Calculated properties

NiSe6F2 (C2/m) | BEEF-vdW (remark: doubtful: it includes the strain energy of another functional's geometry) | formation energy -0.5 eV/atom
tetragonal Ir$_{3}$Nb$_{2}$Mg (#123), neutral Nb on the Mg site, relative to the pure elements, supercell of 24 atoms | r2SCAN+SOC | formation energy -0.3 eV
tetragonal TiCuAg$_{2}$S$_{4}$ (#121), neutral Ti vacancy, relative to the pure elements, supercell of 40 atoms | WC (remark: doubtful: it includes the strain energy of another functional's geometry) | formation energy 6.5 eV
monoclinic Pd$_{2}$Pt$_{7}$Ba$_{3}$ (#12) | r2SCAN | density of states within about 0.4 eV of the Fermi level 0.496 states/eV per atom
rhombohedral Cd$_{4}$BeSSe$_{4}$ (#160), (11$\bar{2}$0) surface plane, d$_{slab}$ = 4.1 Å | PBEsol | surface energy 0.3 J/m2
tetragonal AlAuTi (#107), In on the Al site, site fraction 1/9 | PBEsol | substitution energy 0.8 eV
monoclinic AlGa$_{4}$P$_{3}$Sb$_{2}$ (#8), neutral P vacancy (next to 1 Al and 3 Ga), relative to the pure elements, supercell of 30 atoms | PBEsol | formation energy 3.1 eV
MoPt4 (I4/mmm), (110) surface, 7.7 Å film | EAM (force field) | surface energy 2.2 J/m2
tetragonal Ga$_{2}$ZnCuLa (#119), (100) surface plane, d$_{slab}$ = 8.5 Å | r2SCAN | surface energy 1.3 J/m2
hexagonal ZrSc$_{3}$ (#187) | HISS | density of states within about 0.2 eV of the Fermi level 1.435 states/eV per atom | mean Fermi velocity 2.350 10⁵ m/s
Ti3Pd7 (C2/m), (100) surface, 13.7 Å film | r2SCAN+SOC | work function 3.6 eV
orthorhombic Ag$_{2}$TeS (#36), (100) surface plane, d$_{slab}$ = 11.1 Å | LDA | ionization energy 5.0 eV
tetragonal AuCuCs$_{2}$Cl$_{6}$ (#139), F on the Cl site (next to 1 Au), site fraction 1/18 | PBEsol | substitution energy -1.0 eV
orthorhombic Zn$_{2}$AgLa (#62), (100) surface plane, d$_{slab}$ = 10.5 Å | PBEsol | surface energy 1.2 J/m2
trigonal In$_{3}$Pd$_{2}$ (#164) | PBEsol (remark: doubtful) | density of states within about 0.4 eV of the Fermi level 0.320 states/eV per atom
monoclinic PtSnS$_{3}$Se (#12), neutral Pt on the Sn site (next to 4 S and 2 Se), 48 atoms per supercell | HSE06 | mean outward shift of the defect site's first shell of neighbours -0.177 Å | largest shift of a host atom 0.187 Å
ZnSO4 (Pnma), As substituting for O (site 2 of 3), 3.12% As | HSE06 (remark: doubtful) | calculated widest gap near the Fermi level 2.453 eV
Cs4SrSn3Se9 (R3) | HSE06 | calculated widest gap near the Fermi level 2.619 eV | calculated gap between filled and empty levels 2.619 eV
trigonal AlInPd$_{4}$La$_{2}$ (#164), (10$\bar{1}$0) surface plane, d$_{slab}$ = 3.9 Å | PBEsol | calculated band gap 0.0 eV
trigonal BiPbCsCl$_{6}$ (#149) | r2SCAN+rVV10 | hole mass (harmonic mean over directions) 7.678 m_e
tetragonal KRbH$_{2}$I$_{4}$ (#97) | HSE06 | bulk modulus 9 GPa
cubic NiMg$_{6}$O$_{8}$ (#225), neutral Ni on the Mg site, 30 atoms per supercell | HSE06 | calculated gap between filled and empty levels 2.541 eV | net spin moment of the cell 2 μB | largest spin moment on one atom 1.735 μB
TiAl7 (Fm-3m), neutral Al-on-Ti antisite, 32-atom cell, Al-rich | SevenNet-0 (machine-learned potential) | formation energy 0.3 eV
monoclinic Sc$_{2}$Sb$_{2}$Se$_{3}$Te$_{3}$ (#8), 2D sheet, 1L | rVV10 | cleavage energy 0.4 J/m2